{"compound": "Sr3Bi2Se6", "space_group": "R-3m", "system": "neutral Se monovacancy (next to 3 Bi and 3 Sr), pure-element reservoirs, 33-atom supercell", "method": "PET-OMat-S+D3(BJ) (machine-learned potential)", "formation energy [eV]": 2.94}
{"compound": "CeZn5", "space_group": "P6/mmm", "method": "HSE06", "remark": "doubtful", "spin polarisation near the Fermi level [%]": 3.06}
{"compound": "chalcopyrite CdSiAs2", "system": "Ru substitutional on Cd, 1 out of 10", "method": "DD-r2SCANH", "calculated widest gap near the Fermi level [eV]": 0.739, "calculated gap between filled and empty levels [eV]": 0.739, "net spin moment of the cell [μB]": 2, "largest spin moment on one atom [μB]": 1.276, "measured": "undoped CdSiAs2 (chalcopyrite, I-42d): band gap 1.55 eV"}
{"compound": "PtIn2", "space_group": "Fm-3m", "system": "Ta substitutional on In, x_Ta = 12.5%", "method": "HSEsol", "remark": "doubtful: the k-mesh, or the interpolation on it, may be too coarse", "density of states within about 0.4 eV of the Fermi level [states/eV per atom]": 0.313}
{"compound": "Mg8Pd2Sn3(100) surface", "space_group": "Cmmm", "system": "thickness t = 13.0 Å", "method": "PBEsol", "surface energy [J/m2]": 0.63}
{"compound": "Ta4GeSi", "space_group": "P4/mcc", "method": "PET-OMat-S (machine-learned potential)", "elastic constant C44 [GPa]": 117.4, "Poisson's ratio (Hill average)": 0.278, "longitudinal speed of sound in a polycrystal [km/s]": 5.016, "transverse speed of sound in a polycrystal [km/s]": 2.782, "elastic Debye temperature [K]": 361.7}
{"compound": "Ca2HfIr3(10-10) surface", "space_group": "P63/mmc", "system": "thickness t = 14.7 Å", "method": "PBEsol", "work function [eV]": 3.29}
{"compound": "Ti3Sn5O16", "space_group": "C2", "method": "PBEsol", "remark": "doubtful", "hole mass (harmonic mean over directions) [m_e]": 2.347}
{"compound": "V3GaO8", "space_group": "Cm", "method": "PET-OMat-S (machine-learned potential)", "bulk modulus [GPa]": 149}
{"compound": "Mg2CuAs2O8(001) surface", "space_group": "P-1", "system": "thickness t = 6.2 Å", "method": "r2SCAN", "surface energy [J/m2]": 0.50}
{"compound": "beta-TeO3", "system": "Be substitutional on Te, 1 out of 8", "method": "optB88-vdW", "remark": "doubtful: it includes the strain energy of another functional's geometry", "substitution energy [eV]": 3.68}
{"compound": "Cs6OTe2", "space_group": "Fm-3m", "system": "As substitutional on Te, x_As = 25%", "method": "PBEsol", "net spin moment of the cell [μB]": 1, "largest spin moment on one atom [μB]": 0.800}
{"compound": "In2GaAl3P6", "space_group": "P3m1", "system": "Pb substitutional on In (site 1 of 2), 1 out of 6", "method": "PBEsol", "remark": "doubtful", "calculated widest gap near the Fermi level [eV]": 0.532}
{"compound": "Mg2TaN3(110) surface", "space_group": "C2/c", "system": "thickness t = 9.9 Å", "method": "HSEsol", "electron affinity [eV]": 2.02}
{"compound": "Mo3VSe6Te2", "space_group": "Cm", "method": "optB88-vdW", "density of states within about 0.4 eV of the Fermi level [states/eV per atom]": 0.505}
{"compound": "MgCdSTe(11-20) surface", "space_group": "R3m", "system": "thickness t = 4.3 Å", "method": "HSE06", "electron affinity [eV]": 3.05}
{"compound": "GeS2", "space_group": "Pc", "system": "Si substitutional on Ge (site 5 of 6), 1 out of 12", "method": "PBEsol", "calculated widest gap near the Fermi level [eV]": 2.298, "calculated gap between filled and empty levels [eV]": 2.298, "measured": "undoped GeS2 (phase not stated): band gap 3.4 eV"}
{"compound": "Mg3BN3", "space_group": "P63/m", "system": "(0001) surface, 6.7 Å film", "method": "sX-LDA", "calculated band gap [eV]": 2.58}
{"compound": "TaNb5W4Mo4", "space_group": "Amm2", "method": "HSE06", "formation energy [eV/atom]": -0.06}
{"compound": "VMn3Te8", "space_group": "R-3m", "system": "sheet, 2 layers", "method": "rVV10", "magnetic moment [μB/atom]": 0.85}
{"compound": "Al7P6As", "space_group": "Imm2", "system": "Mg substitutional on Al (site 1 of 4), 1 out of 14", "method": "MS-B86bl", "remark": "doubtful: the moment doesn't fit the electron count, so bands are partly filled on this k-mesh", "calculated widest gap near the Fermi level [eV]": 1.433, "calculated gap between filled and empty levels [eV]": 0.000}
{"compound": "SeO2", "space_group": "Pmc21", "system": "Pb substitutional on Se (site 2 of 2), x_Pb = 25%", "method": "r2SCAN+rVV10", "calculated widest gap near the Fermi level [eV]": 1.395, "calculated gap between filled and empty levels [eV]": 1.395}
{"compound": "BeHg2Te3", "space_group": "Cmc21", "method": "r2SCAN", "formation energy [eV/atom]": -0.27}
{"compound": "Zr4SnS8", "space_group": "R-3m", "system": "neutral S interstitial, 26-atom cell, from the pure elements", "method": "r2SCAN", "formation energy [eV]": 0.97}